Q: What does DFT-PBE give for AlInCdO4 [R3m] (-1% axial strain in the [0001] direction)?
A: The mean transverse strain ε_trans is 0.386 %.

Q: What does DFT-PBEsol give for P3Sb [Pm] (remark: without LO-TO splitting)?
A: The highest-frequency Γ mode without LO–TO splitting is 383 cm⁻¹.